Task: estimate the HISS result for CuIn2AsSe2 in I-4m2.
Answer: calculated band gap 1.01 eV

Task: estimate the DFT-PBEsol result for RuNbVTa in P4mm (on the lattice of TaVMoRu).
Answer: calculated band gap 0.00 eV